Calculated properties

1. SrNi4O8 (strontium nickel oxide) in R-3m, #166, Sb-on-Ni substitution (Sb_Ni) (site 1 of 2), sublattice concentration 1/8: DFT (r2SCAN) DOS within ~0.4 eV of EF 0.180 states/eV per atom, spin polarization near the Fermi level 30.54 %, net μ_spin per cell 4.996 Bohr magnetons, largest atomic spin magnetic moment 1.688 Bohr magnetons
2. Ca2Zn3 intermetallic in Immm, #71, Al-on-Zn substitution (Al_Zn) (site 1 of 2), 16.7% Al doping: hybrid DFT (HSE06) DOS within ~0.4 eV of EF 0.396 states/eV per atom
3. Ba2Zn3In2 in C2/m: HISS DOS within ~0.4 eV of EF 0.589 states/eV per atom
4. Nb2C (niobium carbide) in P-3m1, #164, Ag-on-Nb substitution (Ag_Nb), sublattice concentration 1/18: DFT (PBEsol) DOS within ~0.4 eV of EF 0.471 states/eV per atom
5. LaIrCoP2 (lanthanum iridium cobalt phosphide) in I-4m2, #119: DFT (PBEsol) DOS within ~0.4 eV of EF 0.645 states/eV per atom, G_VRH 52.88 GPa, E_VRH 140.2 GPa, c11 251.6 GPa, c12 119.2 GPa, c13 92.34 GPa
6. ordered Hf0.25Zr0.75Bi in Pmmn, #59, neutral antisite Hf on the Zr sublattice (Hf_Zr) (next to 6 Bi, 2 Hf and 2 Zr), cell size N_atoms = 32: DFT (PBEsol) DOS within ~0.4 eV of EF 0.602 states/eV per atom
7. Ni2Al9 in P21/c, Zn substituting for Al (site 5 of 5), 1 in 36: MS1 DOS within ~0.4 eV of EF 0.313 states/eV per atom
8. Ag2CuTiS4 (silver copper titanium sulfide) in I-42m, #121, vanadium-on-Ti substitution, sublattice concentration 1/4: DFT (r2SCAN) DOS within ~0.4 eV of EF 0.482 states/eV per atom
9. Mg2AuZn3 intermetallic in R-3m, #166, Cd-on-Mg substitution (Cd_Mg), sublattice concentration 1/8: r2SCAN+SOC DOS within ~0.4 eV of EF 0.231 states/eV per atom
10. ZnNi2Se4 in I41/amd, In substituting for Zn, 1 in 4: HSE12 DOS within ~0.4 eV of EF 0.460 states/eV per atom
11. Sr2Ir4InSb3 (strontium iridium indium antimonide) in P-4m2, #115, neutral Ir-site vacancy (V_Ir) (site 3 of 3), cell size N_atoms = 40: DFT-LDA DOS within ~0.4 eV of EF 0.579 states/eV per atom
12. δ′-NbN in P63/mmc, Lu substituting for Nb, 1 in 18: rev-vdW-DF2 DOS within ~0.4 eV of EF 0.271 states/eV per atom
13. Ti5Ge3 (titanium germanide) in P-31m, #162, Sb-on-Ge substitution (Sb_Ge), sublattice concentration 1/18: DFT (r2SCAN) DOS within ~0.4 eV of EF 0.693 states/eV per atom
14. stannite Cu2MnGeSe4: DFT (PBEsol) DOS within ~0.4 eV of EF 0.227 states/eV per atom, spin polarization near the Fermi level 12.11 %, largest atomic spin magnetic moment 4.029 Bohr magnetons
15. YGaAl2 in P4/mmm, Sn substituting for Al, 1 in 16: TASK DOS within ~0.4 eV of EF 0.293 states/eV per atom
16. Ba2AgZn4Ge3 (barium silver zinc germanide) in P-4m2, #115: optB86b-vdW DOS within ~0.4 eV of EF 0.355 states/eV per atom